Within a learned potential, amorphous Ge$_{0.4}$S$_{0.4}$As$_{0.2}$ is found to have a density of 3.774 g/cm^3, a number density of atoms of 39.97 atoms/nm³ and a ⟨r⟩ of 2.971.

Within r²SCAN+rVV10, amorphous Ge$_{0.84}$Pb$_{0.16}$O$_{1.84}$ (remark: a learned potential made the glass) is found to have a density of 4.703 g/cm^3, a Young's modulus of 45.5 GPa, an average number of nearest neighbors per cation of 4.41, an average bond length of 1.924 Å and a per-atom formation energy of -1.70 eV atom⁻¹.

Within r²SCAN+rVV10, amorphous La$_{0.92}$Zr$_{0.08}$O$_{1.54}$ (remark: a learned potential made the glass) is found to have a density of 6.126 g/cm^3, a Young's modulus of 82.6 GPa, an average number of nearest neighbors per cation of 6.23, an average bond length of 2.424 Å and a per-atom formation energy of -3.67 eV atom⁻¹.

amorphous Si$_{0.58}$B$_{0.3}$Ba$_{0.12}$O$_{1.73}$ was studied in r²SCAN+rVV10 (remark: a learned potential made the glass), where its density equals 2.710 g/cm^3, its Young's modulus equals 50.8 GPa, its average number of nearest neighbors per cation equals 4.15, its average bond length equals 1.838 Å and its per-atom formation energy equals -2.90 eV atom⁻¹.